First-principles data

* hydroxylated monoclinic HfO2(-111), with 2.3 terminal OH and 2.3 bridging OH per nm², reaction O-H* + Ru(EtCp)2 → O-Ru(EtCp)* + EtCpH (Ru(EtCp)2 = bis(ethylcyclopentadienyl)ruthenium) at a full inhibitor layer of (dimethylamino)trimethylsilane (bound by SiMe3(NMe2) + H* → SiC3H9* + C2H7N; 3.1 per nm²), 1.31 nm² cell, gas at 10 Pa: transition-state theory on rev-vdW-DF2//r²SCAN+rVV10 (remark: not checked against measurements; crowded by its periodic images; from a constrained structure, not a true saddle; the final products' energy is unknown; with estimated vibrations) log10(r_net / s⁻¹) per site at 150 °C, competing reactions neglected -69.3, log10(r_net / s⁻¹) per site at 250 °C, competing reactions neglected -56.3, log10(r_net / s⁻¹) per site at 350 °C, competing reactions neglected -47.4
* bare TiN(100) surface, reaction TiBr4 → TiBr3* + Br* at a full inhibitor layer of aniline (bound by aniline → C6H6N* + ½ H2; 4.5 per nm²), less one molecule per cell,, 1.78 nm² surface unit cell, gas-phase pressure of 10 Pa: transition-state theory on r²SCAN+rVV10 (remark: not checked against measurements; from a constrained structure, not a true saddle; the product can fall back, so it assumes a further step that takes 1 s; the top may be a constrained point on the way into the layer; with estimated vibrations) log10(r_net / s⁻¹) per site at 250 °C, competing reactions neglected -3.8, log10(r_net / s⁻¹) per site at 400 °C, competing reactions neglected -5.8, log10(r_net / s⁻¹) per site at 550 °C, competing reactions neglected -7.1